Relaxed structures from a DFT study of the reaction AlI3* → AlI2* + I* on Al/Rh-terminated RhAl(110) precovered with 3.0 CH2CHCH2 per nm²

They can include metastable forms and reference structures, such as a clean host or a free molecule. Learned potentials proposed many of the starting structures, and made any amorphous part.

A slab (Al32C9H15Rh32), relaxed in rev-vdW-DF2 with the first 32 atoms held:
88
Lattice="10.3569 0 0 -3.4523 9.7646 0 0 0 25" pbc="T T F"
Rh 0.863 1.221 6
Al 3.452 1.221 6
Rh 6.042 1.221 6
Al 8.631 1.221 6
Al 0 3.662 6
Rh 2.589 3.662 6
Al 5.178 3.662 6
Rh 7.768 3.662 6
Rh -0.863 6.103 6
Al 1.726 6.103 6
Rh 4.315 6.103 6
Al 6.905 6.103 6
Al -1.726 8.544 6
Rh 0.863 8.544 6
Al 3.452 8.544 6
Rh 6.042 8.544 6
Al 0 0 8.114
Rh 2.589 0 8.114
Al 5.178 0 8.114
Rh 7.768 0 8.114
Rh -0.863 2.441 8.114
Al 1.726 2.441 8.114
Rh 4.315 2.441 8.114
Al 6.905 2.441 8.114
Al -1.726 4.882 8.114
Rh 0.863 4.882 8.114
Al 3.452 4.882 8.114
Rh 6.042 4.882 8.114
Rh -2.589 7.324 8.114
Al 0 7.324 8.114
Rh 2.589 7.324 8.114
Al 5.179 7.324 8.114
Rh 0.855 1.225 10.197
Rh 6.031 1.223 10.203
Rh 2.625 3.644 10.198
Rh 7.78 3.655 10.198
Rh -0.893 6.126 10.204
Al 1.731 6.106 10.238
Rh 4.343 6.077 10.184
Rh 6.042 8.54 10.204
Rh 0.838 8.558 10.186
Al 3.459 1.223 10.265
Al 8.634 1.221 10.266
Al 0.012 3.668 10.253
Al 5.174 3.657 10.285
Al 6.909 6.107 10.267
Al -1.721 8.532 10.283
Al 3.443 8.525 10.253
Rh 0.893 4.9 12.24
Al 1.693 2.489 12.296
Al 6.868 2.466 12.283
Al -1.64 4.854 12.309
Rh 2.583 7.292 12.252
Al 5.102 7.338 12.315
Al -3.385 9.728 12.297
Al 1.802 9.692 12.324
Rh 2.622 0.039 12.366
Rh 7.808 0.034 12.366
Rh 4.313 2.402 12.447
Rh 9.496 2.413 12.431
Al 3.46 4.89 12.442
Rh 6.096 4.905 12.371
Al 0.032 7.32 12.431
Rh 7.748 7.297 12.444
C 2.892 0.372 14.506
C 7.981 0.472 14.499
C 4.039 1.27 14.525
C 9.215 1.252 14.505
C 6.336 5.258 14.514
C 7.477 6.163 14.541
C 3.954 2.681 14.619
C 9.28 2.663 14.625
C 7.375 7.572 14.615
H -0.217 0.694 14.712
H 5.01 0.806 14.75
H -1.9 5.722 14.769
H 1.984 0.822 14.933
H 7.12 1.044 14.876
H 2.979 3.117 14.865
H 8.361 3.181 14.92
H 5.411 5.698 14.91
H 6.389 7.985 14.857
H -0.162 3.122 15.003
H 4.801 3.228 15.03
H 6.541 4.287 14.978
H -2.145 8.133 15.028
H -0.348 9.16 14.956
H 4.596 9.27 15.008
